DFT (r2SCAN) gives EuAl2S4 (europium thioaluminate) (Cccm) (for T = 600 K) a median group velocity v_g of the heat carriers in the direction of maximum thermal conductivity of 2.9 km s⁻¹ and a median relaxation time of heat-carrying phonons along the highest-κ direction of 2.0 ps.